Task: estimate the r²SCAN+D3(BJ) result for a neutral H interstitial in LaRhZn11 in P-1 (26-atom cell).
Answer: electronic DOS in a window of about ±0.4 eV centered on the Fermi energy 0.312 states/eV per atom

Q: What does PBEsol give for a Ge substitutional on Sb in SnNiRhLaSb in Cmme (1 out of 6)?
A: The electronic DOS in a window of about ±0.4 eV centered on the Fermi energy is 0.578 states/eV per atom.

Q: What does SG4 give for a S substitutional on Se (next to 3 Y) in Y<sub>2</sub>La<sub>3</sub>Se<sub>6</sub> in C2/m (1 out of 18)?
A: The electronic DOS in a window of about ±0.4 eV centered on the Fermi energy is 0.344 states/eV per atom.

Task: estimate the HSE06 result for a neutral Nb antisite on the Cr site in NbCrCN in R3m (28-atom host supercell).
Answer: electronic DOS in a window of about ±0.4 eV centered on the Fermi energy 0.233 states/eV per atom, electron spin polarization in an energy window around E<sub>F</sub> -12.23 %, M<sub>tot</sub> per cell 11.91 μB and maximum site-projected spin moment 2.382 μB